Simulation summary

ZrIr$_{2}$ (001) surface in I4$_{1}$/amd, d$_{slab}$ = 12.3 Å; DFT-HSE06; DOS within ~0.2 eV of E$_{F}$ 0.552 states/eV per atom
Mg$_{3}$Pd$_{4}$Al$_{2}$ (11-20) surface in P-3m1, d$_{slab}$ = 8.7 Å; DFT-r2SCAN (remark: doubtful); DOS within ~0.2 eV of E$_{F}$ 0.440 states/eV per atom
LaAu2ZnAl in I-4m2, (100) surface, 8.4 Å film; MS-PBEl; DOS within ~0.2 eV of E$_{F}$ 0.672 states/eV per atom
Hf$_{5}$Se$_{6}$Te$_{4}$ in Cm, isolated sheet, 2-layer; vdW-DF2; DOS within ~0.2 eV of E$_{F}$ 0.124 states/eV per atom
RuNi$_{2}$Cu$_{2}$ (10-11) surface in R-3m, d$_{slab}$ = 8.8 Å; rev-vdW-DF2; DOS within ~0.2 eV of E$_{F}$ 1.172 states/eV per atom
α-RuI$_{3}$ in R-3, isolated sheet, 3-layer; r²SCAN+rVV10; DOS within ~0.2 eV of E$_{F}$ 1.086 states/eV per atom
Mg3Sc3Pd2Au, (10-10) film, about 12 Å thick (on the ordered crystal's own axes), with Cd for the outermost Mg; vdW-DF-cx; DOS within ~0.2 eV of E$_{F}$ 0.905 states/eV per atom
WFePt$_{2}$ (110) surface in P4/mmm, d$_{slab}$ = 3.8 Å; r²SCAN+rVV10; DOS within ~0.2 eV of E$_{F}$ 0.693 states/eV per atom; max. atomic spin moment m$_{s}$ 3.358 μ_B
Hf5CN4 in C2/m, (110) surface, 6.0 Å film; DFT-HSE06; DOS within ~0.2 eV of E$_{F}$ 0.244 states/eV per atom
La$_{3}$CoAl$_{3}$Si$_{2}$ (10-10) surface in P-62m, d$_{slab}$ = 6.1 Å; DFT (LDA); DOS within ~0.2 eV of E$_{F}$ 0.833 states/eV per atom
Sr$_{3}$NiAg (110) surface in C2/m, d$_{slab}$ = 12.0 Å; DFT-r2SCAN; DOS within ~0.2 eV of E$_{F}$ 0.796 states/eV per atom
RuIrNi$_{2}$Al$_{4}$ in R-3m; DFT-r2SCAN; DOS within ~0.2 eV of E$_{F}$ 0.519 states/eV per atom
NaCd$_{4}$As$_{3}$ (11-20) surface in R-3m, d$_{slab}$ = 6.7 Å; DFT-PBEsol; DOS within ~0.2 eV of E$_{F}$ 0.154 states/eV per atom
FeSi, (110) film, about 14 Å thick; DFT (LDA); DOS within ~0.2 eV of E$_{F}$ 0.411 states/eV per atom
CaLaInGa in F-43m; vdW-DF; DOS within ~0.2 eV of E$_{F}$ 0.756 states/eV per atom; average Fermi velocity 4.859 10⁵ m/s
MnSn in P6/mmm, (10-10) surface, 7.7 Å film; DFT-PBEsol; DOS within ~0.2 eV of E$_{F}$ 0.896 states/eV per atom; spin polarisation near the Fermi level 8.56 %; max. atomic spin moment m$_{s}$ 2.815 μ_B
SrAu$_{2}$Al$_{2}$ in P4/nmm; r²SCAN+SOC; DOS within ~0.2 eV of E$_{F}$ 0.408 states/eV per atom
Hf$_{2}$PtGe$_{2}$ (010) surface in C2/m, d$_{slab}$ = 8.1 Å; r²SCAN+SOC; DOS within ~0.2 eV of E$_{F}$ 0.633 states/eV per atom
Ta$_{2}$NbRu$_{2}$Cu, thin (110)-oriented layer, ~8 Å thick, outermost Ru replaced by Co; DFT-PBEsol; DOS within ~0.2 eV of E$_{F}$ 0.911 states/eV per atom
Al$_{2}$PAs in R-3m; DFT-PBEsol; DOS within ~0.2 eV of E$_{F}$ 0.315 states/eV per atom
Ca2Bi3 in C2/m, (010) surface, 9.0 Å film; DFT-PBEsol; DOS within ~0.2 eV of E$_{F}$ 0.516 states/eV per atom
Nb$_{3}$W$_{2}$Mo (110) surface in P4mm, d$_{slab}$ = 6.8 Å; DFT-HSE06; DOS within ~0.2 eV of E$_{F}$ 0.895 states/eV per atom
WCo2Al in P4/mmm; DFT-HSE06; DOS within ~0.2 eV of E$_{F}$ 0.216 states/eV per atom; average Fermi velocity 7.672 10⁵ m/s
AlB2-type ZrB$_{2}$ (10-11) surface, d$_{slab}$ = 6.5 Å; DFT-HSE06; DOS within ~0.2 eV of E$_{F}$ 0.233 states/eV per atom